| Crystal | Case | Method | Remark | Defect transition level (+1/-1) above EV of In0.5Ga0.5As [eV] |
|---|---|---|---|---|
| oxygen-vacancy–nitrogen complex near the interface of Al2O3-capped cation-terminated In0.5Ga0.5As(001) | 0.1 Å into the In0.5Ga0.5As from interface 1, the upper cation-terminated (001) face of In0.5Ga0.5As against Al2O3 | TASK | one site in one model; includes a wider rearrangement of the stack; the same calculation in HSE06 missed its lab check | 0.38 |